DFT results

Calculations on Te in P212121 with r²SCAN+D3(BJ) (remark: doubtful) yield an energy relative to the P41 phase of -2.66 meV per atom.